Calculated properties

lambda-lanthanum orthoborate, temperature: 150
functional: hybrid DFT (HSE06)
lattice thermal cond. κ_latt ∥ c (T = 150 K, HSE06, Boltzmann eq.): 6.81 W/(m K)